GaN, As$_{\mathrm{N}}$–Cd$_{\mathrm{Ga}}$ center, charge 0, spin 1/2, about Cs symmetry, nucleus: N with 4 Ga at 1.94 to 1.96 Å, 3.2 Å from the atom with the most spin, mean of 2 alike; r²SCAN on HSE06 geometries (remark: in a test radical the isotropic part was over 25% off the all-electron value); ¹⁴N isotropic hyperfine coupling constant 9.02 MHz; nitrogen-14 anisotropic hyperfine parameter (A∥ − a)/2 2.54 MHz
wurtzite AlN (space group P63mc), Ga on Al's site next to Li on Al's site, charge -1, spin 1/2, about Cs symmetry, nucleus: N with 4 Al at 1.89 to 1.91 Å, 2.88 Å from the atom with the most spin, mean of 2 alike; PBEsol on HSE06 geometries; ¹⁴N isotropic hyperfine coupling constant 2.68 MHz; nitrogen-14 anisotropic hyperfine parameter (A∥ − a)/2 2.52 MHz; ¹⁴N nuclear quadrupole coupling constant 0.20 MHz; Voronoi spin population of the atom 0.047 electrons
h-BN, C$_{\mathrm{B}}$–Si$_{\mathrm{B}}$ center, at the measured lattice, charge +1, spin 1/2, about C1 symmetry, nucleus: N with 2 B at 1.43 to 1.44 Å and 1 Si at 1.68 Å, 1.68 Å from the atom with the most spin; DD-PBE0 on HSE06 geometries; ¹⁴N isotropic hyperfine coupling constant 18.1 MHz; nitrogen-14 anisotropic hyperfine parameter (A∥ − a)/2 3.86 MHz; ¹⁴N nuclear quadrupole coupling constant -1.30 MHz; Voronoi spin population of the atom 0.069 electrons
β-Si$_{3}$N$_{4}$, Rh$_{\mathrm{Si}}$, charge 0, spin 1/2, about Cs symmetry, nucleus: N with 2 Si at 1.73 Å and 1 Rh at 2.00 Å, 2.0 Å from the atom with the most spin; DD-PBE0 on HSE06 geometries; ¹⁴N isotropic hyperfine coupling constant 0.78 MHz; nitrogen-14 anisotropic hyperfine parameter (A∥ − a)/2 3.51 MHz; ¹⁴N nuclear quadrupole coupling constant -3.27 MHz; Voronoi spin population of the atom 0.055 electrons